First-principles data

Crystal  Space group  Functional  Reflectance dip wavelength [nm]  Reflectance at the dip [%]
Sc3P2Te  P63/mmc  DFT (r2SCAN)  620  31